TiPd₃Zn₂ in #123 by DFT (PBEsol) -> net magnetic moment 0.04 μB/atom
Mg₄CuAg in #123 by N12 -> density of states within about 0.2 eV of the Fermi level 0.264 states/eV per atom
R-Nb2O5 in C2/m by hybrid DFT (HSE06) -> calculated band gap 3.73 eV; vs lab value: Nb2O5 (phase not stated): band gap = 3.4 eV (approximate)
CdTiSO6 in P312 by PBEsol+DMFT -> largest lasting moment of a d shell in the paramagnet 0.020 μB, largest instantaneous moment of a d shell 1.153 μB
Cd₅Se₃Te₂ in #160, +1.5% uniaxial strain along [0001] by hybrid DFT (HSE06) (remark: without LO-TO splitting) -> highest zone-center phonon frequency 192 cm-1
Mg₃Hg₃S₄Se₂ in #156 by DFT-LDA (remark: doubtful: it includes the strain energy of another functional's geometry) -> formation energy -0.82 eV/atom
alpha-TiPt by HISS -> calculated band gap 0.00 eV
Bi₂VSbO₈ in #82 by r2SCAN+D3(BJ) -> mean electronic relative permittivity 5.919, long-wavelength refractive index (mean over directions) 2.433, birefringence (extraordinary less ordinary index) -0.098